DFT-PBEsol gives the rhombohedral Ni3Pt(10-10) surface (space group R-3m) (4.5 Å film) a net magnetization of 0.6 μB per atom.
DFT-PBEsol gives orthorhombic LaMgNO (space group Pmc2_1) (remark: doubtful) a reciprocal of the direction-averaged inverse hole effective mass of 0.998 m_0.
r2SCAN+D3(BJ) gives a substitutional tin impurity at the sulfur site (Sn_S) in 2H-tantalum disulphide (2.78% Sn) (remark: doubtful: the cells may differ in a second way, such as a distortion that only some of them made, so their differences needn't come from the stated change) a density of states N(E) averaged over approximately E_F ± 0.4 eV of 0.482 states/eV per atom.
DFT-PBEsol predicts that a neutral Pd vacancy (next to 10 Ni and 2 Pd) in Pd3Ni7 (space group C2/m) (30-atom cell) (remark: doubtful: the k-mesh, or the interpolation on it, may be too coarse) has a total spin moment m_s of the cell of 17.05 Bohr magnetons.
r2SCAN+D3(BJ) predicts that a neutral Te-on-Sn antisite in ZrSnS2Te2 (space group P-3m1) (24-atom cell) has a mean outward relaxation of the nearest neighbours around the defect of 0.053 Å and a displacement d_max of the most displaced host atom of 0.057 Å.
DFT-PBEsol predicts that rhombohedral Y3Se2 (space group R-3c) (remark: without LO-TO splitting) has an ω_max(Γ) of 230 cm⁻¹.
r2SCAN+D3(BJ) gives a sheet of LuHCl (space group R-3m) (2 layers) a cleavage energy E_cl of 0.3 J/m^2.
DFT-HSE06 predicts that a neutral vacancy on the magnesium sublattice (V_Mg) in hexagonal SnLaMg (space group P6_3/mmc) (36-atom cell, from the pure elements) (remark: doubtful: it includes the strain energy of another functional's geometry) has an E_form of 0.9 eV.
DFT-HSE06 predicts that a neutral vacancy on the germanium sublattice (V_Ge) in orthorhombic Ga3La3Ge (space group Imm2) (35-atom cell) has a density of states N(E) averaged over approximately E_F ± 0.4 eV of 0.611 states/eV per atom.
vdW-DF2 gives the (100) surface of BaIrPdIn2 (space group P4/nmm) (7.0 Å film) a density of states N(E) averaged over approximately E_F ± 0.2 eV of 0.668 states/eV per atom.
DFT-HSE06 gives the trigonal Nb3ZrCN3(11-20) surface (space group P3m1) (6.1 Å film) a work function Φ of 3.9 eV.
PET-OMAD-S (machine-learned potential) gives rhombohedral Ga2AgAu4La (space group R-3m) a bulk elastic modulus of 96 GPa.
B3LYP predicts that a substitutional tin impurity at the germanium site (Sn_Ge) in orthorhombic Ca2GeS4 (space group Ama2) (1 in 4) has a computed largest gap near E_F of 4.073 eV and a computed HOMO-LUMO gap of 4.073 eV.
DFT-HSE06 predicts that Bi substituting for Si in FeSi (space group Pm-3m) (1 in 16) has a density of states N(E) averaged over approximately E_F ± 0.4 eV of 0.164 states/eV per atom.
DFT-r2SCAN predicts that a neutral vacancy on the indium sublattice (V_In) (site 3 of 7) in triclinic GaIn7PAs7 (space group P1) (32-atom cell) (remark: doubtful) has a total spin moment m_s of the cell of 0.929 Bohr magnetons.
optB88-vdW predicts that the (001) surface of PtCu2 (space group I41/amd) (5.6 Å film) (remark: doubtful: it includes the strain energy of another functional's geometry) has an E_surf of 2.0 J/m^2.
MACE-MPA-0 (machine-learned potential) predicts that AuAgCuIn3 (space group C2/m) has an average volume per atom of 21 Å3/atom.
DFT-HSE06 predicts that the chalcopyrite CuBSe2(110) surface (9.3 Å film) has an E_surf of 0.3 J/m^2.
DFT-HSE06 gives hexagonal V3Ag2S6Te (space group P-62m) a density of states N(E) averaged over approximately E_F ± 0.4 eV of 0.328 states/eV per atom.
r2SCAN+SOC predicts that Pt3Au (space group Pmmm) has a density of states N(E) averaged over approximately E_F ± 0.4 eV of 1.082 states/eV per atom.
DFT-HSE06 predicts that a substitutional fluorine impurity at the sulfur site (F_S) in rock-salt scandium monosulphide (1 in 16) has a density of states N(E) averaged over approximately E_F ± 0.4 eV of 0.415 states/eV per atom.
BEEF-vdW predicts that the rhombohedral GaYSe2(11-20) surface (space group R-3m) (8.1 Å film) has a VBM depth below vacuum of 4.6 eV.
MACE-MPA-0 (machine-learned potential) predicts that cubic Cu3W4YO12 (space group Im-3) has an average volume per atom of 12 Å3/atom.
PET-OMat-S+D3(BJ) (machine-learned potential) gives the rhombohedral ZnCd4Se2Te3(11-20) surface (space group R3m) (6.6 Å film) an E_surf of 0.4 J/m^2.